First-principles data

Formula; Symmetry; Functional; Result
MgCrB4; P6/mmm; r²SCAN; "⟨V_Bader⟩(Mg) 4.9 Å^3; ⟨V_Bader⟩(Cr) 8.5 Å^3; ⟨V_Bader⟩(B) 9.7 Å^3"
CoPO₄ (cobalt(III) phosphate); P2₁/c, No. 14; HSE06; calculated bandgap energy 3.00 eV
Ag₂FeGeS₄; I4̄, No. 82; r²SCAN; "modulus of rigidity (G) 18.3 GPa; elastic modulus (E) 50.1 GPa; negative ratio of transverse to axial strain 0.37; density ρ 4.58 g cm⁻³; modulus of hydrostatic compression 65.1 GPa; AU 0.78"
Ca₂AgGaN; P2₁/m, No. 11; HSE06; calculated bandgap energy 0.00 eV